crystal, case, method, result
zinc blende Si₀.₅Ge₀.₅, "nearest-neighbor B_Ge–Oᵢ pair, ordered alloy, charge state -1, Cs symmetry", DFT (r2SCAN), defect bond length d_B-O from a single-k-point calculation in the 64-site supercell 1.404 Å; net spin magnetic moment 0 μ_B
rock salt magnesium monoxide, "nearest-neighbor B_Mg–Ti_Mg pair, charge state -1, Cs symmetry", PBEsol at r2SCAN's lattice, boron–oxygen bond distance in the defect center 1.394 Å